{"compound": "amorphous InGaZnO4 (cooled at 3 K/ps)", "system": "Zn atom (neighbours O at 1.94, 1.95, 2.03 and 2.09 Å; nearest metal Zn at 2.67 Å), defect-free, quenched sample 4", "method": "LAK ΔSCF on r2SCAN geometries", "remark": "not checked against measurements; a learned potential made the glass", "core-level Zn 2p binding-energy shift (relative to its element's mean in the defect-free film) [eV]": 0.26}